Calculated properties

1. CsHoS₂ (R3̄m, rhombohedral), n-type conduction: r2SCAN + spin-orbit coupling Seebeck coefficient at 600 K and a carrier concentration of 1e+18 cm⁻³ -602 μV K⁻¹, Seebeck coefficient at 600 K and a carrier concentration of 1e+19 cm⁻³ -404 μV K⁻¹, Seebeck coefficient at 600 K and a carrier concentration of 1e+20 cm⁻³ -214 μV K⁻¹, Seebeck coefficient at 600 K and a carrier concentration of 1e+21 cm⁻³ -70 μV K⁻¹
2. CsLaZnTe3 (Cmcm), holes: r2SCAN + spin-orbit coupling Seebeck coefficient at 600 K and a carrier concentration of 1e+18 cm⁻³ 604 μV K⁻¹, Seebeck coefficient at 600 K and a carrier concentration of 1e+19 cm⁻³ 407 μV K⁻¹, Seebeck coefficient at 600 K and a carrier concentration of 1e+20 cm⁻³ 221 μV K⁻¹, Seebeck coefficient at 600 K and a carrier concentration of 1e+21 cm⁻³ 76 μV K⁻¹
3. InSe₂ (C2/m, monoclinic), n-type conduction: r2SCAN + spin-orbit coupling (remark: The undoped crystal's own electrons and holes change the coefficient by 10 μV/K or more up to 10¹⁸ per cm³ at 600 K and up to 10¹⁹ at 900 K, and the second set's often at heavier doping and lower temperature too. Those values hang on the gap, and on giving electrons and holes the same relaxation time. r2SCAN usually makes a gap too narrow. HSE06 gives these bands a gap of 0.87 eV) Seebeck coefficient at 600 K and a carrier concentration of 1e+18 cm⁻³ -394 μV K⁻¹, Seebeck coefficient at 600 K and a carrier concentration of 1e+19 cm⁻³ -238 μV K⁻¹, Seebeck coefficient at 600 K and a carrier concentration of 1e+20 cm⁻³ -147 μV K⁻¹, Seebeck coefficient at 600 K and a carrier concentration of 1e+21 cm⁻³ -80 μV K⁻¹
4. calcium tin oxide (CaSnO₃) (Pnma, orthorhombic), holes: r2SCAN + spin-orbit coupling Seebeck coefficient at 600 K and a carrier concentration of 1e+18 cm⁻³ 823 μV K⁻¹, Seebeck coefficient at 600 K and a carrier concentration of 1e+19 cm⁻³ 625 μV K⁻¹, Seebeck coefficient at 600 K and a carrier concentration of 1e+20 cm⁻³ 427 μV K⁻¹, Seebeck coefficient at 600 K and a carrier concentration of 1e+21 cm⁻³ 235 μV K⁻¹
5. BaMg₂Ti₂O₇ (Imm2, orthorhombic), holes: HSE06 + spin-orbit coupling Seebeck coefficient at 600 K and a carrier concentration of 1e+18 cm⁻³ 721 μV K⁻¹, Seebeck coefficient at 600 K and a carrier concentration of 1e+19 cm⁻³ 523 μV K⁻¹, Seebeck coefficient at 600 K and a carrier concentration of 1e+20 cm⁻³ 325 μV K⁻¹, Seebeck coefficient at 600 K and a carrier concentration of 1e+21 cm⁻³ 133 μV K⁻¹
6. BeCN2 (I-4m2), electrons: HSE06 + spin-orbit coupling Seebeck coefficient at 600 K and a carrier concentration of 1e+18 cm⁻³ -646 μV K⁻¹, Seebeck coefficient at 600 K and a carrier concentration of 1e+19 cm⁻³ -448 μV K⁻¹, Seebeck coefficient at 600 K and a carrier concentration of 1e+20 cm⁻³ -256 μV K⁻¹, Seebeck coefficient at 600 K and a carrier concentration of 1e+21 cm⁻³ -107 μV K⁻¹
7. BaZrGe₂O₇ (C2, monoclinic), holes: r2SCAN + spin-orbit coupling Seebeck coefficient at 600 K and a carrier concentration of 1e+18 cm⁻³ 785 μV K⁻¹, Seebeck coefficient at 600 K and a carrier concentration of 1e+19 cm⁻³ 587 μV K⁻¹, Seebeck coefficient at 600 K and a carrier concentration of 1e+20 cm⁻³ 389 μV K⁻¹, Seebeck coefficient at 600 K and a carrier concentration of 1e+21 cm⁻³ 198 μV K⁻¹
8. GaZr₂(PO₄)₃ (R3̄c, rhombohedral), n-type conduction: HSE06 + spin-orbit coupling (remark: The electrons are so heavy that they may hop rather than move in bands, which the calculation assumes) Seebeck coefficient at 600 K and a carrier concentration of 1e+18 cm⁻³ -794 μV K⁻¹, Seebeck coefficient at 600 K and a carrier concentration of 1e+19 cm⁻³ -596 μV K⁻¹, Seebeck coefficient at 600 K and a carrier concentration of 1e+20 cm⁻³ -398 μV K⁻¹, Seebeck coefficient at 600 K and a carrier concentration of 1e+21 cm⁻³ -200 μV K⁻¹
9. Ag2Ga2TeSe3 (C2), electrons: HSE06 + spin-orbit coupling Seebeck coefficient at 600 K and a carrier concentration of 1e+18 cm⁻³ -312 μV K⁻¹, Seebeck coefficient at 600 K and a carrier concentration of 1e+19 cm⁻³ -138 μV K⁻¹, Seebeck coefficient at 600 K and a carrier concentration of 1e+20 cm⁻³ -43 μV K⁻¹
10. hexagonal lanthanum oxysulfide, n-type conduction: r2SCAN + spin-orbit coupling Seebeck coefficient at 600 K and a carrier concentration of 1e+18 cm⁻³ -713 μV K⁻¹, Seebeck coefficient at 600 K and a carrier concentration of 1e+19 cm⁻³ -515 μV K⁻¹, Seebeck coefficient at 600 K and a carrier concentration of 1e+20 cm⁻³ -323 μV K⁻¹, Seebeck coefficient at 600 K and a carrier concentration of 1e+21 cm⁻³ -156 μV K⁻¹
11. YPS (Pnma, orthorhombic), n-type conduction: HSE06 + spin-orbit coupling Seebeck coefficient at 600 K and a carrier concentration of 1e+18 cm⁻³ -548 μV K⁻¹, Seebeck coefficient at 600 K and a carrier concentration of 1e+19 cm⁻³ -350 μV K⁻¹, Seebeck coefficient at 600 K and a carrier concentration of 1e+20 cm⁻³ -158 μV K⁻¹, Seebeck coefficient at 600 K and a carrier concentration of 1e+21 cm⁻³ -38 μV K⁻¹
12. Ca₅(BO₃)₃F (Cm, monoclinic), n-type conduction: r2SCAN + spin-orbit coupling Seebeck coefficient at 600 K and a carrier concentration of 1e+18 cm⁻³ -520 μV K⁻¹, Seebeck coefficient at 600 K and a carrier concentration of 1e+19 cm⁻³ -324 μV K⁻¹, Seebeck coefficient at 600 K and a carrier concentration of 1e+20 cm⁻³ -144 μV K⁻¹, Seebeck coefficient at 600 K and a carrier concentration of 1e+21 cm⁻³ -32 μV K⁻¹
13. PdBr2 (C2/c), holes: HSE06 + spin-orbit coupling Seebeck coefficient at 600 K and a carrier concentration of 1e+18 cm⁻³ 658 μV K⁻¹, Seebeck coefficient at 600 K and a carrier concentration of 1e+19 cm⁻³ 460 μV K⁻¹, Seebeck coefficient at 600 K and a carrier concentration of 1e+20 cm⁻³ 267 μV K⁻¹, Seebeck coefficient at 600 K and a carrier concentration of 1e+21 cm⁻³ 117 μV K⁻¹
14. La₃BiO₇ (Cmcm, orthorhombic), holes: HSE06 + spin-orbit coupling Seebeck coefficient at 600 K and a carrier concentration of 1e+18 cm⁻³ 713 μV K⁻¹, Seebeck coefficient at 600 K and a carrier concentration of 1e+19 cm⁻³ 514 μV K⁻¹, Seebeck coefficient at 600 K and a carrier concentration of 1e+20 cm⁻³ 319 μV K⁻¹, Seebeck coefficient at 600 K and a carrier concentration of 1e+21 cm⁻³ 141 μV K⁻¹
15. C₇H₇MgNO₆ (C2/c, monoclinic), n-type conduction: HSE06 + spin-orbit coupling Seebeck coefficient at 600 K and a carrier concentration of 1e+18 cm⁻³ -755 μV K⁻¹, Seebeck coefficient at 600 K and a carrier concentration of 1e+19 cm⁻³ -557 μV K⁻¹, Seebeck coefficient at 600 K and a carrier concentration of 1e+20 cm⁻³ -359 μV K⁻¹, Seebeck coefficient at 600 K and a carrier concentration of 1e+21 cm⁻³ -167 μV K⁻¹
16. YBi(AsO₄)₂ (I4̄m2, tetragonal), n-type conduction: r2SCAN + spin-orbit coupling Seebeck coefficient at 600 K and a carrier concentration of 1e+18 cm⁻³ -625 μV K⁻¹, Seebeck coefficient at 600 K and a carrier concentration of 1e+19 cm⁻³ -427 μV K⁻¹, Seebeck coefficient at 600 K and a carrier concentration of 1e+20 cm⁻³ -234 μV K⁻¹, Seebeck coefficient at 600 K and a carrier concentration of 1e+21 cm⁻³ -78 μV K⁻¹
17. K₂SnO₂ (P2₁2₁2₁, orthorhombic), n-type conduction: HSE06 + spin-orbit coupling Seebeck coefficient at 600 K and a carrier concentration of 1e+18 cm⁻³ -703 μV K⁻¹, Seebeck coefficient at 600 K and a carrier concentration of 1e+19 cm⁻³ -505 μV K⁻¹, Seebeck coefficient at 600 K and a carrier concentration of 1e+20 cm⁻³ -311 μV K⁻¹, Seebeck coefficient at 600 K and a carrier concentration of 1e+21 cm⁻³ -132 μV K⁻¹
18. Bi₂SeS₂ (Immm, orthorhombic), holes: r2SCAN + spin-orbit coupling (remark: The undoped crystal's own electrons and holes change the coefficient by 10 μV/K or more up to 10¹⁹ per cm³ at 600 K and up to 10²⁰ at 900 K, and the second set's often at heavier doping and lower temperature too. Those values, of which some even have their sign reversed, hang on the gap, and on giving electrons and holes the same relaxation time. r2SCAN usually makes a gap too narrow. HSE06 gives these bands a gap of 0.41 eV) Seebeck coefficient at 600 K and a carrier concentration of 1e+18 cm⁻³ 67 μV K⁻¹, Seebeck coefficient at 600 K and a carrier concentration of 1e+19 cm⁻³ 344 μV K⁻¹, Seebeck coefficient at 600 K and a carrier concentration of 1e+20 cm⁻³ 210 μV K⁻¹, Seebeck coefficient at 600 K and a carrier concentration of 1e+21 cm⁻³ 76 μV K⁻¹
19. S (P3221), holes: HSE06 + spin-orbit coupling Seebeck coefficient at 600 K and a carrier concentration of 1e+18 cm⁻³ 714 μV K⁻¹, Seebeck coefficient at 600 K and a carrier concentration of 1e+19 cm⁻³ 516 μV K⁻¹, Seebeck coefficient at 600 K and a carrier concentration of 1e+20 cm⁻³ 321 μV K⁻¹, Seebeck coefficient at 600 K and a carrier concentration of 1e+21 cm⁻³ 142 μV K⁻¹
20. cesium hydrosulfide (CsSH) (I4/m, tetragonal), holes: HSE06 + spin-orbit coupling Seebeck coefficient at 600 K and a carrier concentration of 1e+18 cm⁻³ 751 μV K⁻¹, Seebeck coefficient at 600 K and a carrier concentration of 1e+19 cm⁻³ 553 μV K⁻¹, Seebeck coefficient at 600 K and a carrier concentration of 1e+20 cm⁻³ 359 μV K⁻¹, Seebeck coefficient at 600 K and a carrier concentration of 1e+21 cm⁻³ 191 μV K⁻¹
21. Sr₆SbP₃ (P2₁/m, monoclinic), n-type conduction: HSE06 + spin-orbit coupling Seebeck coefficient at 600 K and a carrier concentration of 1e+18 cm⁻³ -436 μV K⁻¹, Seebeck coefficient at 600 K and a carrier concentration of 1e+19 cm⁻³ -251 μV K⁻¹, Seebeck coefficient at 600 K and a carrier concentration of 1e+20 cm⁻³ -142 μV K⁻¹, Seebeck coefficient at 600 K and a carrier concentration of 1e+21 cm⁻³ -82 μV K⁻¹
22. SnGe₃O₈ (Immm, orthorhombic), n-type conduction: HSE06 + spin-orbit coupling Seebeck coefficient at 600 K and a carrier concentration of 1e+18 cm⁻³ -409 μV K⁻¹, Seebeck coefficient at 600 K and a carrier concentration of 1e+19 cm⁻³ -218 μV K⁻¹, Seebeck coefficient at 600 K and a carrier concentration of 1e+20 cm⁻³ -73 μV K⁻¹
23. LaScTeO6 (P-31c), holes: r2SCAN + spin-orbit coupling Seebeck coefficient at 600 K and a carrier concentration of 1e+18 cm⁻³ 800 μV K⁻¹, Seebeck coefficient at 600 K and a carrier concentration of 1e+19 cm⁻³ 602 μV K⁻¹, Seebeck coefficient at 600 K and a carrier concentration of 1e+20 cm⁻³ 404 μV K⁻¹, Seebeck coefficient at 600 K and a carrier concentration of 1e+21 cm⁻³ 212 μV K⁻¹
24. BiSiSe₃ (R3̄, rhombohedral), holes: HSE06 + spin-orbit coupling Seebeck coefficient at 600 K and a carrier concentration of 1e+18 cm⁻³ 504 μV K⁻¹, Seebeck coefficient at 600 K and a carrier concentration of 1e+19 cm⁻³ 310 μV K⁻¹, Seebeck coefficient at 600 K and a carrier concentration of 1e+20 cm⁻³ 144 μV K⁻¹, Seebeck coefficient at 600 K and a carrier concentration of 1e+21 cm⁻³ 54 μV K⁻¹
25. Sr4RhTaO8 (Cmmm), holes: HSE06 + spin-orbit coupling Seebeck coefficient at 600 K and a carrier concentration of 1e+18 cm⁻³ 750 μV K⁻¹, Seebeck coefficient at 600 K and a carrier concentration of 1e+19 cm⁻³ 552 μV K⁻¹, Seebeck coefficient at 600 K and a carrier concentration of 1e+20 cm⁻³ 354 μV K⁻¹, Seebeck coefficient at 600 K and a carrier concentration of 1e+21 cm⁻³ 157 μV K⁻¹
26. Ba2ZnGe2O7 (P-421m), electrons: HSE06 + spin-orbit coupling Seebeck coefficient at 600 K and a carrier concentration of 1e+18 cm⁻³ -463 μV K⁻¹, Seebeck coefficient at 600 K and a carrier concentration of 1e+19 cm⁻³ -268 μV K⁻¹, Seebeck coefficient at 600 K and a carrier concentration of 1e+20 cm⁻³ -104 μV K⁻¹
27. Sc₂O₂Te (I4/mmm, tetragonal), n-type conduction: HSE06 + spin-orbit coupling Seebeck coefficient at 600 K and a carrier concentration of 1e+18 cm⁻³ 123 μV K⁻¹, Seebeck coefficient at 600 K and a carrier concentration of 1e+19 cm⁻³ -398 μV K⁻¹, Seebeck coefficient at 600 K and a carrier concentration of 1e+20 cm⁻³ -254 μV K⁻¹, Seebeck coefficient at 600 K and a carrier concentration of 1e+21 cm⁻³ -71 μV K⁻¹
28. Ge₂SiS₄ (P2₁/c, monoclinic), n-type conduction: HSE06 + spin-orbit coupling Seebeck coefficient at 600 K and a carrier concentration of 1e+18 cm⁻³ -707 μV K⁻¹, Seebeck coefficient at 600 K and a carrier concentration of 1e+19 cm⁻³ -508 μV K⁻¹, Seebeck coefficient at 600 K and a carrier concentration of 1e+20 cm⁻³ -312 μV K⁻¹, Seebeck coefficient at 600 K and a carrier concentration of 1e+21 cm⁻³ -126 μV K⁻¹
29. CaLaAgF₆ (P3, trigonal), n-type conduction: HSE06 + spin-orbit coupling Seebeck coefficient at 600 K and a carrier concentration of 1e+18 cm⁻³ -536 μV K⁻¹, Seebeck coefficient at 600 K and a carrier concentration of 1e+19 cm⁻³ -339 μV K⁻¹, Seebeck coefficient at 600 K and a carrier concentration of 1e+20 cm⁻³ -155 μV K⁻¹, Seebeck coefficient at 600 K and a carrier concentration of 1e+21 cm⁻³ -43 μV K⁻¹
30. zinc(II) oxide (ZnO) (F4̄3m, cubic), n-type conduction: HSE06 + spin-orbit coupling Seebeck coefficient at 600 K and a carrier concentration of 1e+18 cm⁻³ -404 μV K⁻¹, Seebeck coefficient at 600 K and a carrier concentration of 1e+19 cm⁻³ -213 μV K⁻¹, Seebeck coefficient at 600 K and a carrier concentration of 1e+20 cm⁻³ -71 μV K⁻¹
31. BiMgTeO₆ (P3̄1c, trigonal), holes: HSE06 + spin-orbit coupling Seebeck coefficient at 600 K and a carrier concentration of 1e+18 cm⁻³ 6 μV K⁻¹, Seebeck coefficient at 600 K and a carrier concentration of 1e+19 cm⁻³ 6 μV K⁻¹, Seebeck coefficient at 600 K and a carrier concentration of 1e+20 cm⁻³ 7 μV K⁻¹, Seebeck coefficient at 600 K and a carrier concentration of 1e+21 cm⁻³ 20 μV K⁻¹
32. BrCl (Cmcm), holes: HSE06 + spin-orbit coupling Seebeck coefficient at 600 K and a carrier concentration of 1e+18 cm⁻³ 770 μV K⁻¹, Seebeck coefficient at 600 K and a carrier concentration of 1e+19 cm⁻³ 572 μV K⁻¹, Seebeck coefficient at 600 K and a carrier concentration of 1e+20 cm⁻³ 376 μV K⁻¹, Seebeck coefficient at 600 K and a carrier concentration of 1e+21 cm⁻³ 196 μV K⁻¹